V4Co3CdO12 in Im-3 / r2SCAN / density 5.800 g/cm³ / mean distance to the nearest neighbour 1.973 Å / lattice constant a 7.320 Å / mean distance from the Cd site to its 12 nearest neighbours 2.599 Å